{"compound": "gas-phase reaction Al(CH2CHCH2)(CH3)2 → Al(CH3) + CH3CH2CHCH2", "method": "transition-state theory on ωB97M-V//PBE0-D3(BJ) with Lindemann falloff", "remark": "this method missed its lab check on main-group rates", "log10 of the rate constant in s⁻¹ (300 °C, in 100 Pa of N2)": -10.8}
{"compound": "the gas-phase reaction HiPr-amd → CH3CH(CH3)NC(CH3)NC(CH3)CH3 + H2", "system": "HiPr-amd: N,N'-diisopropylacetamidine", "method": "transition-state theory on ωB97M(2)//PBE0-D3(BJ) with Lindemann falloff", "remark": "the same calculation in ωB97M-V missed its lab check on main-group rates", "log10 of the rate constant in s⁻¹ (300 °C, in 100 Pa of N2)": -8.3}